Calculated properties

At the r²SCAN level, an O vacancy holding one H (charge 0; as H on metal; the missing O was bonded to 4 Zn; nearest metals Zn at 1.8 Å, Zn at 1.9 Å, Zn at 2.1 Å, Zn at 2.4 Å and Zn at 3.6 Å) in amorphous Ga-Zn oxide (Ga:Zn = 1:5) (remark: not checked against measurements; a learned potential made the glass; this form is never the stable one in HSE06) shows a root-mean-square width of the entire electron spin resonance spectrum arising from indium, gallium and hydrogen hyperfine interactions of 1.6 mT, an RMS field spread σ_B of the whole In, Ga and H EPR hyperfine pattern about its center of gravity (largest single-nucleus contribution excluded) of 1.0 mT and a spin delocalization (participation ratio, fraction of the ~150-atom cell) of 0.058. According to LAK on r2SCAN geometries, an O vacancy (charge +1; the missing O was bonded to 2 Ga and 1 Zn; nearest metals Ga at 1.7 Å, Ga at 1.7 Å, Zn at 2.1 Å, Zn at 3.6 Å and Zn at 3.8 Å) in amorphous Ga-Zn mixed oxide with a molar Ga-to-Zn ratio of 2:1 (remark: not checked against measurements; a learned potential made the glass; this form is never the stable one in HSE06) has a root-mean-square width of the entire electron spin resonance spectrum arising from indium, gallium and hydrogen hyperfine interactions of 50.5 mT, an RMS field spread σ_B of the whole In, Ga and H EPR hyperfine pattern about its center of gravity (largest single-nucleus contribution excluded) of 12.6 mT and a spin delocalization (participation ratio, fraction of the ~170-atom cell) of 0.055. At the r²SCAN level, an O vacancy holding one H (charge 0; as H on metal; the missing O was bonded to 1 In, 1 Ga and 1 Zn; nearest metals Zn at 1.7 Å, Ga at 1.8 Å, In at 2.3 Å, Zn at 3.4 Å and Zn at 3.5 Å) in amorphous 5:1:6 indium-gallium-zinc oxide (remark: not checked against measurements; a learned potential made the glass; it may ionize in a larger cell; this form is never the stable one in HSE06) shows a root-mean-square width of the entire electron spin resonance spectrum arising from indium, gallium and hydrogen hyperfine interactions of 70.5 mT, an RMS field spread σ_B of the whole In, Ga and H EPR hyperfine pattern about its center of gravity (largest single-nucleus contribution excluded) of 13.5 mT and a spin delocalization (participation ratio, fraction of the ~160-atom cell) of 0.044. At the r²SCAN level, an O vacancy holding one H (charge 0; as H on metal; the missing O was bonded to 4 In; nearest metals In at 1.9 Å, In at 2.0 Å, In at 2.5 Å, In at 2.9 Å and In at 4.1 Å) in amorphous 10:1:1 indium-gallium-zinc oxide (remark: not checked against measurements; a learned potential made the glass; it may ionize in a larger cell; this form is never the stable one in HSE06) shows a root-mean-square width of the entire electron spin resonance spectrum arising from indium, gallium and hydrogen hyperfine interactions of 258.0 mT, an RMS field spread σ_B of the whole In, Ga and H EPR hyperfine pattern about its center of gravity (largest single-nucleus contribution excluded) of 182.0 mT and a spin delocalization (participation ratio, fraction of the ~180-atom cell) of 0.060. At the HSE06 on r2SCAN geometries level, an O vacancy holding one H (charge 0; as H on metal; the missing O was bonded to 2 Ga and 1 Zn; nearest metals Ga at 1.9 Å, Ga at 2.0 Å, Zn at 3.4 Å, Ga at 3.7 Å and Ga at 3.7 Å) in amorphous Ga-Zn mixed oxide with a molar Ga-to-Zn ratio of 1:1 (remark: not checked against measurements; a learned potential made the glass; this form is never the stable one in HSE06) shows a root-mean-square width of the entire electron spin resonance spectrum arising from indium, gallium and hydrogen hyperfine interactions of 1.8 mT, an RMS field spread σ_B of the whole In, Ga and H EPR hyperfine pattern about its center of gravity (largest single-nucleus contribution excluded) of 1.3 mT and a spin delocalization (participation ratio, fraction of the ~160-atom cell) of 0.031. At the LAK on r2SCAN geometries level, an O vacancy holding one H (charge 0; as H on metal; the missing O was bonded to 2 In and 1 Ga; nearest metals In at 2.0 Å, Ga at 2.2 Å, Ga at 2.9 Å, In at 3.3 Å and In at 3.6 Å) in amorphous In-Ga oxide (In:Ga = 3:1) (remark: not checked against measurements; a learned potential made the glass; it may ionize in a larger cell; this form is never the stable one in HSE06) shows a root-mean-square width of the entire electron spin resonance spectrum arising from indium, gallium and hydrogen hyperfine interactions of 721.4 mT, an RMS field spread σ_B of the whole In, Ga and H EPR hyperfine pattern about its center of gravity (largest single-nucleus contribution excluded) of 34.8 mT and a spin delocalization (participation ratio, fraction of the ~180-atom cell) of 0.029. At the r²SCAN level, an O vacancy (charge +1) in am-Ga2O3 (remark: not checked against measurements; a learned potential made the glass; such forms are almost never the stable ones; some sites may ionize in a larger cell; some sites aren't minima in HSE06) shows a SD of the complete ESR hyperfine pattern from In, Ga and H (36-site average) of 108.9 mT, a narrowest overall EPR linewidth (standard deviation) from In, Ga and H hyperfine interactions across 36 sites of 51.0 mT, a SD of the complete ESR hyperfine pattern from In, Ga and H (maximum of 36 sites) of 208.1 mT and a 1σ spread over 36 sites in the rms width of the full EPR spectrum due to In, Ga and H hyperfine splittings of 38.5 mT. At the LAK on r2SCAN geometries level, an O vacancy holding one H (charge 0; with one electron trapped on metals) in amorphous 4:2:3 indium-gallium-zinc oxide (remark: not checked against measurements; a learned potential made the glass; such forms are almost never the stable ones; most sites may ionize in a larger cell; some sites have a separate and much higher structure than the next lower charge's) shows a SD of the complete ESR hyperfine pattern from In, Ga and H (12-site average) of 312.5 mT, a narrowest overall EPR linewidth (standard deviation) from In, Ga and H hyperfine interactions across 12 sites of 31.6 mT, a SD of the complete ESR hyperfine pattern from In, Ga and H (maximum of 12 sites) of 722.1 mT and a 1σ spread over 12 sites in the rms width of the full EPR spectrum due to In, Ga and H hyperfine splittings of 215.6 mT.